Computed values

Si substituting for Sn in cubic BaSnO3 in Pm-3m (1 in 8) was studied in LDA (remark: doubtful: it includes the strain energy of another functional's geometry), where its substitutional energy equals -2.35 eV. GaN2Sc(010) surface in Cm (8.4 Å film) was studied in HISS, where its ionization potential (IP) equals 5.12 eV. MoWPt2 in C2/m was studied in TPSS (remark: doubtful: it includes the strain energy of another functional's geometry), where its formation energy referenced to the Pmma phases of MoPt and WPt equals -3.370 meV/atom. Within GAM, C2Ge3Si4Sn(100) surface in Imm2 (7.0 Å film) is found to have a CBM depth below vacuum of 4.31 eV. Within PBEsol, F4Tl2Zn in I4/mmm is found to have a reciprocal of the direction-averaged inverse hole effective mass of 1.595 m₀, a C11 of 75.95 GPa, a C12 of 31.74 GPa, a C13 of 30.75 GPa and a C33 of 60.32 GPa. A (110) film of W3GeSi5 (about 9 Å thick, with Pt for the outermost Ge) was studied in r2SCAN, where its mean density of states in a window of roughly ±0.2 eV centred on E_F equals 0.429 states/eV per atom. AuMg2Sn(110) surface in P4/mmm (6.9 Å film) was studied in HSE03+SOC (remark: doubtful), where its mean density of states in a window of roughly ±0.2 eV centred on E_F equals 0.433 states/eV per atom. Within HSEsol, Pb5SSe2Te2(010) surface in C2/m (6.6 Å film) is found to have a theoretical direct gap E_g,dir of 0.274 eV. BCuHg2S4(100) surface in I-4 (8.2 Å film) was studied in HSE06 (remark: doubtful: a missing or small moment may come from starting with too little spin, or none), where its theoretical band gap equals 0.00 eV. V_Mo^0 (site 3 of 3) in Mo3S3Te5W in Pm (24-atom cell, from the pure elements) was studied in LDA (remark: doubtful: it includes the strain energy of another functional's geometry), where its ΔE_f equals 4.04 eV. Hf_Nb (14-fold site) in Mo3Nb4W2 in P-3m1 (1 in 16) was studied in r2SCAN (remark: doubtful: the average over energy may be far from the value at the Fermi level itself, and can even change the other way), where its mean density of states in a window of roughly ±0.4 eV centred on E_F equals 0.609 states/eV per atom. MnO6PbTe(11-20) surface in P312 (7.7 Å film) was studied in HISS (remark: not the ground state), where its net spin moment equals 0.33 μB per atom. A neutral Rb vacancy in RbNaZnS2 in C2/c (30-atom cell) was studied in r2SCAN+D3(BJ) (remark: doubtful: the moment doesn't fit the electron count, so bands are partly filled on this k-mesh), where its net μ_spin per cell equals 0.797 μB and its maximum spin magnetic moment on a single atom equals 0.062 μB. The (110) surface of FePt4Ni4 in I4/mmm (11.1 Å film) was studied in r2SCAN, where its theoretical band gap equals 0.00 eV. Within r2SCAN, CoNi5Pd2 in Immm is found to have a ΔE_f of 0.07 eV/atom. V_Ag^0 in AgBaTbTe3 in Cmcm (36-atom cell, from the pure elements) was studied in SevenNet-l3i5 (machine-learned potential) (remark: not the ground state), where its ΔE_f equals 0.29 eV. Within PBEsol+SOC, Co substituting for Mn in La2MnAuN in P4/mmm (25% Co) (remark: doubtful) is found to have a mean density of states in a window of roughly ±0.4 eV centred on E_F of 0.882 states/eV per atom, a net μ_spin per cell of 5.595 μB, a maximum spin magnetic moment on a single atom of 2.848 μB and a largest orbital moment magnitude on any atom of 0.055 μB. V_Sc^0 in OSc3 in P6_3/mcm (24-atom cell, Sc-rich) was studied in LDA (remark: doubtful: it includes the strain energy of another functional's geometry), where its ΔE_f equals 2.60 eV. Within rigid-ion Morse (force field), Al2Ge2O8Sr in P-3 is found to have a lowest q = 0 optical phonon frequency ν_opt (minus sign if imaginary) of 96.25 cm⁻¹. CuGaMg6O8 in P4/mmm was studied in HSE06, where its mean density of states in a window of roughly ±0.4 eV centred on E_F equals 0.014 states/eV per atom. Pb_In in Al5As4InP2 in Pm (1 in 4) was studied in r2SCAN, where its lattice parameter a equals 6.968 angstrom, its unit-cell parameter b equals 4.013 angstrom, its lattice parameter c equals 9.907 angstrom, its average of the 4 shortest interatomic distances from the doping site equals 2.718 angstrom and its change in cell volume per atom equals 0.804 %. Ag5AlCu6 in Cm was studied in r2SCAN+SOC (remark: doubtful), where its mean density of states in a window of roughly ±0.4 eV centred on E_F equals 0.263 states/eV per atom. Within HSE06, the (10-10) surface of MnCuGa in P-62m (20.1 Å film) is found to have a work function Φ of 4.34 eV. Within HSE06, the (010) surface of ZrTi5C6 in C2/m (4.6 Å film) is found to have a mean density of states in a window of roughly ±0.2 eV centred on E_F of 0.389 states/eV per atom.